Computed values

Task: estimate the r2SCAN result for InPd$_{6}$ (space group R$\bar{3}$, #148) (constrained to the Au$_{6}$In lattice).
Answer: electronic density of states near the Fermi level (within about 0.2 eV) 0.992 states/eV per atom

Q: What does PBEsol give for B$_{3}$Hf$_{2}$Nb$_{2}$ (space group C2/m, #12)?
A: The electronic density of states near the Fermi level (within about 0.2 eV) is 0.475 states/eV per atom.